DFT results

We ran HSE06 on Mn$_{\mathrm{i}}$ in B$_{4}$C (boron carbide) (#8) (with the pure elements as reservoirs) (remark: a lower state may be missing; a hybrid suits this metal reservoir poorly; not checked against measurements) and found that its formation energy with Fermi level at valence band top (charge -2) is 10.56 eV.

When substitutional Th at the Σ9 (221)[1-10] symmetric tilt grain boundary of fcc Ir (one Th atom per 0.45 nm² of boundary, pulled along its normal at 0 K with the lateral lattice held, 76-site bicrystal 5.4 Å across at its narrowest with boundaries 13 Å apart, strain counted from the clean bicrystal's length, tension positive) is calculated with r²SCAN (remark: not fully relaxed; a rearranged structure's, as it has already given way in part), the normal stress (at 18% strain) is 14.8 GPa and the normal stress (at 21% strain) is 13.5 GPa.

We ran PBEsol on rescaled r2SCAN geometries on a suspended (001)-oriented film, 1.79 nm in thickness, of PtSi (platinum silicide) (#62) (24 atomic layers, both faces Si-terminated and cut 0.66 Å above the next Pt layer) (remark: not checked against measurements) and found that its excess energy over the bulk crystal (0 K) is 0.179 eV/atom and its excess energy per nominal surface area (0 K) is 1.71 J/m².

We ran rev-vdW-DF2 on r2SCAN+rVV10 geometries on one triplet O2 molecule in vitreous As$_{2}$Se$_{3}$ (at one cell's lowest site, centred 2.79 Å from the nearest atom of the undisturbed glass, closest contact O to As 2.81 Å) (remark: not checked against measurements; a learned potential made the glass; the search can miss sites where the gas takes an electron or reacts) and found that its solution energy (from the free gas, negative if bound) is -0.17 eV.

When the reaction CH3OH* → CH3O* + H* on Mo(321) precovered with 6.3 I per nm² (1.11 nm² cell) is calculated with optB88-vdW//rev-vdW-DF2 (remark: the same calculation in rev-vdW-DF2 missed its lab check on clean surfaces' barriers; the layer rearranges into a higher form than its reference, and a lower one may exist), the activation barrier from the adsorbed reactant is 0.53 eV, the reverse activation barrier from the separately adsorbed products is 1.73 eV and the energy of the transition state less that on the clean surface, both relative to the gas is 0.48 eV.

We ran PBEsol on InAs (indium arsenide) (#216) (in shear on (110) along [001], other stresses relaxed) and found that its true shear stress (at 21% shear strain) is 6.87 GPa, its true shear stress (at 24.5% shear strain) is 7.67 GPa, its true shear stress (at 25.7% shear strain) is 7.80 GPa, its true shear stress (at 26.2% shear strain) is 7.82 GPa and its true shear stress (at 26.7% shear strain) is 7.73 GPa.

When isolated Ag adatom on an unsupported 1T-HfS$_{2}$ monolayer is calculated with HSE06 (remark: depends on the cell's size; not checked against measurements), the binding energy of the free neutral atom to the sheet (positive if bound) is 0.92 eV.

When the gas-phase ion-pair formation e⁻ + BMe3(thf) → BMe2(thf)⁺ + CH3⁻ + e⁻ (thf: tetrahydrofuran) is calculated with B2GP-PLYP-D3(BJ)//ωB97X-D3(BJ) (remark: not checked against measurements), the thermochemical threshold energy at 0 K is 7.96 eV.

We ran PBE0-D3(BJ)/SMD//B3LYP-D4 on the aqueous cleavage of the Si-Si bond of SiH(NH2)2-SiH3 (a cluster model of silicon-rich nitride) by water (3 further explicit waters, in pure water, associative path) (remark: this method missed its lab check) and found that its Gibbs energy barrier at 25 °C (largest rise from the reactants or any minimum reached first) is 65.1 kJ/mol and its log10 of the Eyring rate per bond in s⁻¹ (25 °C, in pure water) is 1.4.

We ran r²SCAN on TaAl$_{3}$ (tantalum trialuminide) (#139) (D022 structure, in tension along [101], other stresses relaxed) (remark: not checked against measurements) and found that its engineering tensile strain at the peak stress is 15 %.

When a random O atom in amorphous InGaZnO4 of low density (5.53 g/cm³) (defect-free) is calculated with r2SCAN with a full core hole (remark: such values missed their lab check; a learned potential made the glass), the onset of the O K-edge absorption (where the cross-section reaches 0.25 Mb, with 1 eV broadening, calibrated to ZnO's measured peak, mean over the 4 sites where it's bonded to 1 Ga and 3 Zn) is 532.17 eV, the onset of the O K-edge absorption (where the cross-section reaches 0.25 Mb, with 1 eV broadening, calibrated to ZnO's measured peak, mean over the 5 sites where it's bonded to 2 In, 1 Ga and 1 Zn) is 532.10 eV, the onset of the O K-edge absorption (where the cross-section reaches 0.25 Mb, with 1 eV broadening, calibrated to ZnO's measured peak, mean over the 5 sites where it's bonded to 2 In and 2 Zn) is 531.70 eV, the onset of the O K-edge absorption (where the cross-section reaches 0.25 Mb, with 1 eV broadening, calibrated to ZnO's measured peak, mean over the 4 sites where it's bonded to 4 In) is 531.72 eV and the onset of the O K-edge absorption (where the cross-section reaches 0.25 Mb, with 1 eV broadening, calibrated to ZnO's measured peak, mean over the 6 sites where it's bonded to 1 In and 2 Ga) is 532.42 eV.

We ran PBEsol on HSE06 geometries on an Al$_{\mathrm{In}}$-Mo$_{\mathrm{In}}$ pair in bixbyite indium(III) oxide (charge +1, spin 1, on the In site with 6 O at a mean 2.18 Å and the In site with 6 O at a mean 2.19 Å, about C1 symmetry, nucleus: In with 6 O at 2.12 to 2.26 Å, 3.3 Å from the atom with the most spin) (remark: not a gapped ground state in this method; the isotropic part lacks core polarization) and found that its isotropic ¹¹⁵In hyperfine coupling a is 198 MHz and its axial ¹¹⁵In hyperfine coupling b (A∥ = a + 2b) is 1.52 MHz.

When P on C's site next to vanadium (V, which isn't a vacancy) on Si's site in 4H-SiC (P63mc) (4H polytype, charge +1, spin 1/2, on the quasi-cubic site of C and the quasi-cubic site of Si, about Cs symmetry, nucleus: P with 3 Si at 2.17 Å and 1 V at 2.31 Å, part of the defect, 2.31 Å from the atom with the most spin) is calculated with HSE06 (remark: the isotropic part lacks core polarization), the principal ³¹P hyperfine value (smallest in size) is -78.6 MHz, the principal ³¹P hyperfine value (middle in size) is -78.7 MHz and the principal ³¹P hyperfine value (largest in size) is -88.3 MHz.

We ran r2SCAN+rVV10 on Sc/1H-MoTe$_{2}$ monolayer with one upper-face Te monovacancy (one Sc atom, no substrate) (where it lands from above, in a periodic sheet of 62 atoms) and found that its highest filled level relative to the vacuum (on the atom's side) is -4.58 eV and its lowest empty level relative to the vacuum (on the atom's side) is -4.07 eV.

We ran r2SCAN on r2SCAN+rVV10 geometries on a Ta atom (in Cl4Ta; bonded to 4 Cl, and to 2 O of the surface) of reacted TaCl5 (split into Cl4Ta (on Ga and O) and Cl (on Ga)) on bare β-Ga$_{2}$O$_{3}$ (010) surface (coverage 0.73 per nm²) (remark: the surface is metastable, as it has a lower form; other products may be lower) and found that its Bader charge of Ta (ground state) is 2.67 e.

We ran r²SCAN on Ag→Rh substitution (Ag in place of Rh) at the Σ3 (111)[1-10] symmetric tilt GB in CsCl-structure RhAl (substituting on the most open Rh site, one solute atom per 0.61 nm²) (remark: not checked against measurements) and found that its segregation energy from a substitutional site in bulk RhAl (negative if bound) is -1.29 eV.

When Ru$_{\mathrm{i}}$ in quartz-type germania (in the lowest form on its migration path) is calculated with DD-r2SCAN (remark: not checked against measurements), the relaxation volume (charge +1, Fermi level at the valence band top) is 13.8 Å³ and the relaxation volume (charge +1, Fermi level at the conduction band bottom) is 21.4 Å³.

When an adsorbed Al monomer on Ni(111) stretched biaxially by 1.5% is calculated with transition-state theory on RPBE (remark: not checked against measurements; only a scale, as the barrier is under 3 kT), the rate per path of hopping in the easiest direction (100 °C) is 2.6e+11 s⁻¹, the rate per path of hopping in the easiest direction (250 °C) is 5.2e+11 s⁻¹ and the rate per path of hopping in the easiest direction (400 °C) is 7.7e+11 s⁻¹.

When P diffusion along the Σ11 (113)[1-10] symmetric tilt grain boundary in fcc Rh is calculated with r²SCAN (remark: this method missed its lab check), the energy of the substitutional P above the most stable state of P there is 0.11 eV, the energy of the pair of substitutional P and a vacancy on Rh sites above the most stable state of P there is 1.13 eV and the energy of the P interstitial or interstitialcy above the most stable state of P there is 0.00 eV.

We ran RPBE on r2SCAN geometries on Co$_{\mathrm{Al}}$ in IrAl (#221) (remark: not checked against measurements) and found that its solution energy (against bulk Co and bulk Al) is 1.79 eV.

We ran r2SCAN+rVV10 on a single Cr adatom on the Cu(100) surface (remark: this method missed its lab check on barriers) and found that its hopping diffusion barrier in the easiest direction is 0.370 eV.

We ran r²SCAN on an added Ag atom in organosilicate glass (SiCOH), methyl-to-silicon ratio 2:3 (charge +1, mean over cells' lowest sites) (remark: the glass is a bond-switching model) and found that its Bader charge of Ag is 0.72 e and its net spin moment is 0.0 μB.

When an isolated pair of neutral La and Re atoms (lowest electronic state found, spin-unrestricted) is calculated with scalar-relativistic PBE0 (remark: unlike r2SCAN's), the net number of unpaired spins (0.7 Å apart) is 6 and the net number of unpaired spins (0.8 Å apart) is 2.

When an O atom (bonded to 2 Ga and 1 Zn; 2.80 Å from the defect) at an O vacancy (charge +2; the missing O was bonded to 2 Ga and 1 Zn; nearest metals Ga at 1.6 Å, Ga at 2.4 Å, Zn at 2.8 Å, Ga at 3.4 Å and Ga at 3.6 Å) in a-GaZnO (Ga:Zn = 5:1) is calculated with r²SCAN (remark: such values missed their lab check; a learned potential made the glass), the quadrupole coupling C_Q of ¹⁷O is 5.93 MHz and the field-gradient asymmetry η is 0.16.

We ran PBEsol + non-self-consistent spin-orbit coupling on rescaled r2SCAN geometries on a freestanding nanowire (growth direction [10-10], diameter 0.58 nm) of NbSi$_{2}$ (niobium disilicide) (#180) (15 atoms per repeat, as Nb5Si10, 300 K, current along the wire) (remark: not checked against measurements; partly reconstructed from the ideal cut) and found that its ballistic conductance (Fermi level shifted by -0.2 eV) is 0.139 G₀, its ballistic conductance (Fermi level shifted by -0.1 eV) is 0.879 G₀, its ballistic conductance (Fermi level shifted by +0.1 eV) is 0.855 G₀ and its ballistic conductance (Fermi level shifted by +0.2 eV) is 1.08 G₀.

We ran r2SCAN-D4/SMD//B3LYP-D4 with no outer waters on the aqueous conversion of [Zr(C6H10NO4)(OH)(H2O)2] (capped octahedral, singlet, ligand bound by 2 alcohol O, 1 amine N and 1 carboxyl O) to [Zr(C6H10NO4)(OH)(H2O)] (octahedral, singlet, ligand bound by 2 alcohol O, 1 amine N and 1 carboxyl O) (balanced by liquid water; ligand, in any protonation state: bicinate) (remark: not checked against measurements) and found that its standard Gibbs energy change at 25 °C is -0.5 kJ/mol.

We ran r²SCAN on near-interface V_O, SiO$_{2}$ on the polar faces of Al$_{0.25}$Ga$_{0.75}$N (4.4 Å into the amorphous SiO2 from interface 1, the metal face, (0001), of Al0.25Ga0.75N against SiO2, at a site bonded to 2 Si) (remark: one site in one model; includes a wider rearrangement of the stack; not converged with the cell's size; the same calculation in HSE06 missed its lab check) and found that its effective correlation energy U (charge +1) is 0.85 eV.

We ran HSE06 ΔSCF on r2SCAN geometries on an In atom (neighbours O at 2.08, 2.11, 2.27, 2.28, 2.28 and 2.39 Å; nearest metal Zn at 3.12 Å; 3.11 Å from the defect) at interstitial H (charge +1; as a hydroxyl; nearest metals Zn at 2.5 Å, In at 2.6 Å, In at 2.6 Å, In at 2.7 Å and In at 3.1 Å) in a-InZnO (In:Zn = 1:1) (remark: not checked against measurements; a learned potential made the glass; includes a lasting rearrangement of the glass; without the cell's charged background, about 0.2 eV higher per unit of positive charge) and found that its core-level In 3d binding-energy shift (relative to its element's mean in the defect-free film) is 0.31 eV.

We ran r²SCAN on an In atom (bonded to 6 O; to 5 O without the defect; 2.52 Å from the defect) at interstitial H (charge +1; as a hydroxyl; nearest metals In at 2.5 Å, In at 2.5 Å, In at 2.8 Å, In at 3.0 Å and In at 3.3 Å) in amorphous In-Ga-Zn oxide (In:Ga:Zn = 4:1:1) (remark: such values missed their lab check, which had only other elements; a learned potential made the glass) and found that its quadrupole coupling C_Q of ¹¹⁵In is 268 MHz and its field-gradient asymmetry η is 0.32.

When an O vacancy holding one H (charge 0; as H on metal; the missing O was bonded to 1 In and 2 Ga; nearest metals In at 2.1 Å, Ga at 2.1 Å, Ga at 2.2 Å, Ga at 3.1 Å and In at 3.4 Å) in a-InGaO (In:Ga = 1:1) is calculated with LAK on r2SCAN geometries (remark: not checked against measurements; a learned potential made the glass; this form is never the stable one in HSE06), the standard deviation of the whole ESR pattern from In, Ga and H hyperfine splittings is 628.2 mT, the standard deviation of the whole ESR pattern from In, Ga and H hyperfine splittings (without the nucleus that adds most) is 15.5 mT and the participation ratio of the spin (as a share of a cell of about 180 atoms) is 0.026.

We ran HISS on H interstitial in amorphous In-Ga-Zn-O (In:Ga:Zn = 2:2:1) (168-atom sample no. 3, Fermi level at the conduction band minimum, against ½H2) (remark: a learned potential made the glass; the activation energy is too high, to judge by measurements) and found that its lowest formation energy plus long-range migration barrier (charge +1) is 0.68 eV.

We ran HISS on (N$_{2}$)_i in a-InGaO (In:Ga = 3:1) (remark: a learned potential made the glass; not checked against measurements; a lower hop is often missed; one hop doesn't show how mobile it is) and found that its standard deviation over sites beside voids of the lowest single-hop barrier (charge 0, N2 moves to another place) is 1.07 eV.